Computed values

At the DFT-HSE06 level, Li2MgSnTe4 (I-4) shows a formation energy of -0.79 eV/atom.
At the DFT-r2SCAN level, SrCaCu2O4 (I4/mmm) shows a formation energy of -1.97 eV/atom.
At the PET-OMat-S (machine-learned potential) level, Ta5Cr3 (P4/mmm) shows a formation energy of -0.03 eV/atom.
At the DFT-PBEsol level, K2SnI6 (P2_1/c) shows a formation energy of -1.05 eV/atom.
At the BEEF-vdW level, Zr2Ru3NiSi2Ge (Amm2) shows a formation energy of -0.60 eV/atom.
At the MACE-MPA-0 (machine-learned potential) level, NaLaZr2O6 (P4/mmm) shows a formation energy of -3.25 eV/atom.
According to DFT-r2SCAN, C5OsSe5 (C2/c) (remark: doubtful: it includes the strain energy of another functional's geometry) has a formation energy of 0.93 eV/atom.
According to DFT-HSE06, monoclinic NaHO (P2_1/m) has a formation energy of -1.36 eV/atom. When NaHO (α, Cmcm) is measured, the formation enthalpy is -426.6 kJ/mol (298 K).